[r2SCAN+rVV10] N2H4 adsorbed on Ge(100)-(2×1), with one OH and one H on each dimer, and every OH on the same side of the row, coverage 0.78 per nm², intact: d_min(H···N) for O-H···N hydrogen bonds donated by the surface = 1.74 Å, largest Δr(N–H) upon adsorption = 0.008 Å, largest change in N–N bond distance upon adsorption = 0.004 Å
[r2SCAN-D4//ωB97X-D3(BJ)] gas-phase dissociative electron attachment e⁻ + MnCp(CO)2(PF3) → Mn(CO)2(PF3)⁻ + Cp (remark: not checked against measurements; the double hybrid and the other functionals disagree; a ground state's spin is unsure): thermochemical threshold at 0 K = 3.05 eV
[LDA on r2SCAN+rVV10 geometries] freestanding (111)-oriented cubic Fm-3m HfO2 thin film with a thickness of 5 cation layers, 44 Å² surface cell, 2 × (one O swapped for 2 F) on each of the top and bottom faces (remark: not checked against measurements): E(parent bulk) − E(monoclinic P21/c bulk) = 166.0 meV per cation
[rev-vdW-DF2] uncovered GaN(10-10), band of the antisymmetric Ga-N stretch of N bonded to three Ga and Hf (the 3rd highest in wavenumber of 3 such; one mode per cell) at the reacting site after the step HfCl4 → HfCl3* + Cl*, 1.0 nm² per periodic cell (remark: the product may have lower forms; less sure, as it couples to atoms that were held): harm. freq. = 536 cm^-1
[RPBE] C_i at the tetragonal MoSi2(110)/N-terminated WC-type TaN(0001) coincidence-lattice interface, one solute atom per 0.71 nm², with TaN strained 2.8% and 2.5% to fit a 4:9 surface-cell match at 0.1° rotation (remark: the same calculation in r2SCAN missed its lab check; an idealized interface, with no sites tried inside the TaN; the fracture surfaces are metastable): Rice-Wang change in work of separation per solute atom, solute on the MoSi2 fracture surface (negative if embrittling) = -1.14 eV
[r²SCAN] InGaZnO4 (P2/m), Li on Zn's site next to Li on Zn's site, with its cations ordered, net spin 1 μB at charge -1 and 0 μB at charge -2 (remark: the pair isn't bound at some charges): total mass-weighted distortion ΔQ (-1/-2) = 4.43 amu^½ Å, largest atom displacement on changing charge state, -1/-2 = 0.32 Å
[HSE06] h-BN, Si-on-B substitution next to a N vacancy defect, at the measured lattice, charge +1, spin 1/2, about C2 symmetry, nucleus: N with 3 B at 1.41 to 1.45 Å, 1.41 Å from the atom with the most spin, mean of 2 alike: ¹⁴N HFC principal value Aii (lowest in magnitude) = 10.5 MHz, nitrogen-14 hyperfine interaction tensor eigenvalue with the middle absolute value = 11.7 MHz, largest-magnitude principal component of the nitrogen-14 hyperfine interaction = 18.4 MHz, core-polarization contribution to the ¹⁴N isotropic hyperfine coupling constant = -1.34 MHz
[ωB97M-V//ωB97X-D3(BJ)] gas-phase ligand exchange Rh(EtCp)(cod) + AlH3 → RhH(cod) + AlH2(EtCp), cod: 1,5-cyclooctadiene (remark: not checked against measurements): ΔHr(T = 298 K) = 124.2 kJ mol⁻¹, reaction free energy ΔG at 100 °C and 1 bar = 103.4 kJ mol⁻¹, reaction free energy ΔG at 200 °C and 1 bar = 97.3 kJ mol⁻¹, reaction free energy ΔG at 300 °C and 1 bar = 91.2 kJ mol⁻¹, reaction free energy ΔG at 400 °C and 1 bar = 84.9 kJ mol⁻¹
[HSE06 (partly with r2SCAN force constants) + T-matrix and Boltzmann transport] zinc-blende ZnTe, tellurium monovacancy (V_Te), 1E20 defects/cc, defect charge +2, free-carrier scattering off (remark: the same calculation in r2SCAN missed its lab check on dopants that give free carriers; the defect's scattering is probably a little low; a lower structure may have been missed; this charge state may not be the stable one): average rate of phonon scattering by defects at 0.5 THz = 1.2 ns⁻¹, average rate of phonon scattering by defects at 1 THz = 33 ns⁻¹, average rate of phonon scattering by defects at 1.5 THz = 100 ns⁻¹, average rate of phonon scattering by defects at 2 THz = 100 ns⁻¹
[optB88-vdW//rev-vdW-DF2] fragmentation of adsorbed Si2Cl6 into adsorbed SiCl2SiCl3 and one chlorine adatom on the Si-terminated (112) face of tetragonal MoSi2 with silicon predeposited at an areal density of 16.9 atoms/nm², slab cell with a surface area of 1.24 nm² (remark: the same calculation in rev-vdW-DF2 missed its lab check on clean surfaces' barriers; the layer has a lower arrangement that the search missed; the surface itself rearranges; counts from the reactant's rearranged layer; DFT didn't follow the whole path; the clean surface's value is doubtful): transition-state energy relative to that on the clean surface, both referenced to the gas phase = -0.14 eV
[r²SCAN] BAs (F-43m), [111] tensile test under a steady hydrostatic tensile preload of 2 GPa, otherwise free to deform, stress and strain zeroed after preloading: d(B–As) of the most stretched bond at tensile strain ε = 12.5% = 2.361 Å, d(B–As) of the most stretched bond at tensile strain ε = 14.1% = 2.412 Å, d(B–As) of the most stretched bond at tensile strain ε = 15% = 2.442 Å, d(B–As) of the most stretched bond at tensile strain ε = 16.2% = 2.491 Å, d(B–As) of the most stretched bond at tensile strain ε = 17.5% = 2.548 Å
[r2SCAN+rVV10] cluster of 3 palladium atoms on adsorbate-free CoSi2(111) whose surface is a Si-Co-Si trilayer, lowest-energy structure found, unreacted with the surface (remark: this method missed its lab check): average adatom–adatom binding energy per atom of the cluster, isolated-adatom reference (positive = attractive) = -0.64 eV, average energy per atom needed to remove all atoms of the cluster from the surface to vacuum as free atoms = 4.78 eV
[PBEsol with a finer k-mesh on r2SCAN+rVV10 geometries] ferroelectric o-phase (Pca21) ZrO2 (111) layer between two grounded Ru (0001) contacts, 6 cation planes thick, hcp Ru strained to fit the film, abrupt single-domain model, polarization counted from cubic fluorite, with 1 O removed for each outermost cation at its top interface, polarized away from the top interface (remark: the same calculation in HSE06 missed its lab check): conduction-band offset from the electrode Fermi level (P away from the interface) = 1.20 eV, electron barrier height for polarization directed toward the interface = 1.53 eV, Schottky barrier for holes ΦBp (P away from the contact) = 2.60 eV, p-type Schottky barrier with polarisation pointing towards the interface = 2.27 eV
[r2SCAN+rVV10 with HSE06 band edges] In3AlAs4 (P-43m), Ag-on-Al substitution, ordered phase of the alloy (remark: spin-orbit coupling matters here, and is left out; less sure for a partly filled d or f shell): (1-/2-) CTL above the VBM = 0.58 eV, (1-/2-) CTL below the CBM = 0.46 eV
[r2SCAN+rVV10] m-HfO2 (-111) slab in vacuum (P21/c, 6 cation layers), bare, defects per 44 Å²: 2 Dy on Hf and 1 V_O, dopant position: cation layer 2 (surface = 1) (remark: not checked against measurements; includes a move of the O vacancy to the surface; the k-mesh can miss a band edge; 4f levels left out): electron affinity of the surface near the dopants = 2.14 eV, calculated VBM–CBM gap (counting any surface states) = 4.3 eV
[HSE06 on r2SCAN geometries] ZrC (Fm-3m), Ni migration by the interstitial mechanism (remark: not checked against measurements; a hybrid on so coarse a k-mesh is unreliable in a metal): 3D migration barrier = 1.03 eV